Computed values

Task: estimate the r2SCAN result for a Ta$_\text{W}$[0] center (site 2 of 6) in ordered Ta$_{0.5}$Nb$_{0.5}$W$_7$ [Cmmm] (vs. pure elements, 32 atoms/cell).
Answer: formation energy -0.34 eV

Q: What does HSE06 give for Cl substituting for O (site 1 of 2) in ScGe2TaO8 [I-4m2] (1 in 32)?
A: The calculated widest gap near the Fermi level is 2.555 eV, the calculated gap between filled and empty levels is 1.751 eV, the net spin moment of the cell is 1 μB and the largest spin moment on one atom is 0.131 μB.

Task: estimate the r2SCAN result for La2NiCuO6 [R-3].
Answer: volume 11.3 Å³ per atom

Task: estimate the r2SCAN result for the (110) surface of Pd2AuSn4 [C2/m] (7.5 Å film).
Answer: surface energy 0.69 J/m²

Task: estimate the LDA result for Ta$_3$ZrC$_4$ [R-3m].
Answer: density of states within about 0.4 eV of the Fermi level 0.300 states/eV per atom

Q: What does HSE06 give for CaAg4P2 [P42/mnm] (remark: doubtful: it includes the strain energy of another functional's geometry)?
A: The formation energy is -0.32 eV per atom.

Q: What does HSE06 give for Ga$_2$Nb$_5$Sb [I4/mcm]?
A: The density of states within about 0.4 eV of the Fermi level is 0.247 states/eV per atom.

Q: What does PBEsol give for ordered Li$_3$PTe$_{3.5}$Se$_{0.5}$ [Pm]?
A: The highest zone-centre vibration of the computed cell is 399.8 cm⁻¹.

Task: estimate the HSE06 result for Zn$_5$Sc$_6$Si(010) surface [Cmmm] (14.0 Å thick) (remark: doubtful: it includes the strain energy of another functional's geometry).
Answer: surface energy 1.48 J/m²

Task: estimate the r2SCAN+SOC result for the (0001) surface of Mg3Hf3Zr [P63/m] (9.9 Å film).
Answer: density of states within about 0.2 eV of the Fermi level 0.957 states/eV per atom

Task: estimate the PBEsol result for Ta2CrRu [Fm-3m].
Answer: density of states within about 0.4 eV of the Fermi level 0.419 states/eV per atom

Q: What does r2SCAN+D3(BJ) give for Mg9In2Sn [P4/mmm]?
A: The density of states within about 0.4 eV of the Fermi level is 0.352 states/eV per atom.

Q: What does r2SCAN+rVV10 give for a V$_\text{O}$[0] center in Pd$_3$Na$_2$O$_4$ [Immm] (vs. pure elements, 36 atoms/cell)?
A: The formation energy is 3.19 eV.

Q: What does PBEsol give for Ni$_2$Pd$_2$TiZr$_2$As$_4$ [Pm]?
A: The formation energy is -0.84 eV per atom.

Q: What does mBEEF give for SnAg$_2$BeS$_4$(100) surface [I-42m] (7.9 Å thick) (remark: doubtful: it includes the strain energy of another functional's geometry)?
A: The surface energy is 0.69 J/m².

Task: estimate the PBEsol result for Y2CoGa2 [C2/m].
Answer: calculated band gap 0.00 eV

Task: estimate the optPBE-vdW result for AlLa$_3$N [R-3m].
Answer: density of states within about 0.4 eV of the Fermi level 0.598 states/eV per atom

Q: What does AM05 give for an In$_\text{Si}$ center in CrB-type ZrSi (1/12 substitution) (remark: doubtful: it includes the strain energy of another functional's geometry)?
A: The substitution energy is 1.98 eV.

Q: What does HSEsol+SOC give for RuBaP(100) surface [P4/nmm] (8.1 Å thick)?
A: The work function is 3.06 eV.

Q: What does HSE12s give for AlCrTi$_4$N$_2$ [P-6m2]?
A: The largest spin moment on one atom is 3.558 μB.

Q: What does r2SCAN+SOC give for the (311) surface of MoO2 [Fm-3m] (8.9 Å film)?
A: The ionization potential is 4.81 eV.

Task: estimate the HSE06 result for Pb4SSe3 [C2/m].
Answer: volume 28.7 Å³ per atom

Q: What does r2SCAN+SOC give for Hf$_3$Se$_4$ [C2/m]?
A: The density of states within about 0.2 eV of the Fermi level is 0.457 states/eV per atom.

Task: estimate the HSE06 result for Mo$_2$W$_3$V$_3$(100) surface [Immm] (4.6 Å thick).
Answer: calculated band gap 0.00 eV